{"compound": "a-SiO2 (4.1 OH/nm²)", "system": "band of the bend of OH bonded to Si (mixed with the Si-O stretch of OH bonded to Si; the 3rd highest in wavenumber of 3 such; 2 modes per cell) at the reacting site before the step O-H* + SiH3(NiPr2) → O-SiH3* + HNiPr2, computational cell 1.5 nm² in area", "method": "r²SCAN+rVV10", "remark": "not checked against measurements; one small patch, and a learned potential made the glass; less sure, as it couples to atoms that were held", "infrared intensity I⊥ (per cell, field perpendicular to the surface plane) [km/mol]": 78}
{"compound": "otherwise H-terminated Si(001)-2×1", "system": "band of the antisymmetric deformation of CH3 bonded to Ge (2 modes per cell) at the reacting site after the step SiH3CH3(g) → SiH3* + CH3* (at neighbouring atoms of two dimers in one row (bare Ge and bare Ge)), computational cell 2.4 nm² in area", "method": "r²SCAN+rVV10", "remark": "not checked against measurements; this method's intensities are noisy on Si and Ge, and weak ones by twofold or more; the product may have lower forms", "infrared intensity I⊥ (per cell, field perpendicular to the surface plane) [km/mol]": 2.0}